Calculated properties

Task: estimate the ωB97M-V//r2SCAN+rVV10 result for 1,3-diisopropylimidazol-2-ylidene adsorbed on amorphous Si3N4 with 4.3 NH2 and 4.3 NH per nm² (2.33 nm² cell) (remark: not checked against measurements; one patch of a glass that a learned potential made; the slab has a lower form).
Answer: molecular adsorption energy (negative if bound) -1.16 eV

Q: What does rev-vdW-DF2//r2SCAN+rVV10 give for MoOCl4 adsorbed on a full inhibitor layer of acetylacetone (enol) (bound by Hacac → C5H7O2* + ½ H2; 3.3 per nm²), less one molecule per cell, on bare Mo(110) (1.54 nm² cell) (remark: not checked against measurements)?
A: The molecular adsorption energy (negative if bound) is -3.35 eV.

Q: What does r2SCAN+rVV10 give for bis(ethylcyclopentadienyl)ruthenium adsorbed on a full inhibitor layer of butylphosphonic acid (bound by BuPO3H2 + OH* → PC4H10O3* + H2O; 3.4 per nm²) on a-TiO2 (4.1 OH/nm²) (1.46 nm² cell) (remark: not checked against measurements; one patch of a glass that a learned potential made)?
A: The molecular adsorption energy (negative if bound) is -0.89 eV.

Q: What does rev-vdW-DF2//r2SCAN+rVV10 give for H2 adsorbed on a full inhibitor layer of ethanethiol (bound by EtSH → C2H5S* + ½ H2; 6.3 per nm²) on bare Ru(0001) slab (1.57 nm² cell) (remark: r2SCAN+rVV10 missed its lab check on layers' densities and losses)?
A: The molecular adsorption energy (negative if bound) is -0.05 eV.

Q: What does HSE06-D3(BJ)//r2SCAN+rVV10 give for H2 adsorbed on amorphous Al2O3 with 7.2 OH per nm², carrying the product of O-H* + Ru(tmm)(CO)3 → O-Ru(CO)3(tmm·H)* (1.11 nm² cell) (remark: not checked against measurements; one patch of a glass that a learned potential made; the precursor's own reaction is doubtful; the slab has a lower form)?
A: The molecular adsorption energy (negative if bound) is -0.14 eV.

Q: What does ωB97M-V//r2SCAN+rVV10 give for pentakis(dimethylamido)tantalum adsorbed on a full inhibitor layer of acetic acid (bound by AcOH + OH* → C2H3O2* + H2O; 3.4 per nm²), less one molecule per cell, on a-SiO2 (4.1 OH/nm²) (1.45 nm² cell) (remark: not checked against measurements; one patch of a glass that a learned potential made; the slab has a lower form)?
A: The molecular adsorption energy (negative if bound) is -0.90 eV.

Q: What does rev-vdW-DF2//r2SCAN+rVV10 give for bis(tert-butylimido)bis(dimethylamido)molybdenum adsorbed on a full inhibitor layer of acetylacetone (enol) (bound by Hacac → C5H7O2* + ½ H2; 2.7 per nm²) on bare W(110) slab (1.48 nm² cell) (remark: not checked against measurements)?
A: The molecular adsorption energy (negative if bound) is -0.73 eV.

Q: What does r2SCAN+rVV10 give for MoCl5 adsorbed on a full inhibitor layer of hexanethiol (bound by HexSH → C6H13S* + ½ H2; 5.6 per nm²), less one molecule per cell, on TiN(100) (clean surface) (1.78 nm² cell) (remark: not checked against measurements; the adsorbed precursor is ionized, so this holds only at about one per cell)?
A: The molecular adsorption energy (negative if bound) is -1.23 eV.

Q: What does rev-vdW-DF2//r2SCAN+rVV10 give for trichloro(cyclopentadienyl)hafnium adsorbed on bare Cu(111) slab (0.88 nm² cell) (remark: this method missed its lab check on desorption)?
A: The molecular adsorption energy (negative if bound) is -0.66 eV.

Q: What does optB88-vdW//r2SCAN+rVV10 give for tetrakis(dimethylamido)zirconium adsorbed on a-HfO2 (6.7 OH/nm²) (1.19 nm² cell) (remark: not checked against measurements; one patch of a glass that a learned potential made)?
A: The molecular adsorption energy (negative if bound) is -1.16 eV.

Task: estimate the RPBE//r2SCAN+rVV10 result for MoF6 adsorbed on clean C54-TiSi2(001) (1.57 nm² cell) (remark: not checked against measurements; a lower, reacted state exists; includes a rearrangement of the surface; the adsorbed molecule has a nearly broken bond; the slab has a lower form).
Answer: molecular adsorption energy (negative if bound) -2.18 eV

Q: What does ωB97M-V//r2SCAN+rVV10 give for MoO2Cl2 adsorbed on a full inhibitor layer of acetic acid (bound by AcOH + OH* → C2H3O2* + H2O; 4.5 per nm²), less one molecule per cell, on hydroxylated m-ZrO2(-111) with 4.5 bridging OH/nm² (1.33 nm² cell) (remark: not checked against measurements; includes a rearrangement of the surface)?
A: The molecular adsorption energy (negative if bound) is -2.24 eV.